Task: estimate the HSE06 result for Ta2O5 (tantalum pentoxide) in #62.
Answer: E_form -2.91 eV atom⁻¹
In the lab, Ta2O5 (β) shows a formation enthalpy of -489 kcal/mol (powder, 298.15 K, combustion bomb calorimetry).

Task: estimate the HSE06 result for Rb2CdO2 in I4/mmm.
Answer: calculated minimum vertical gap between the valence and conduction bands 3.03 eV and calculated SOC-corrected band gap 3.01 eV

Task: estimate the r2SCAN result for a cubic hafnium(IV) nitride(100) slab in #220.
Answer: molecular CH4 adsorption energy (DFT, r2SCAN) -0.34 eV

Q: What does r2SCAN give for Al2Ag6Fe in #139?
A: The density is 8.85 g/cm^3, the energy of cohesion is 3.31 eV atom⁻¹ and the density of states at the Fermi energy is 0.244 per eV per atom.